According to hybrid DFT (HSE06), neutral aluminum on the nickel site in MgRuNiAl in F-43m (32-atom host supercell, chemical potentials taken from the elemental phases) (remark: doubtful: it includes the strain energy of another functional's geometry) has a defect formation energy of 0.1 eV.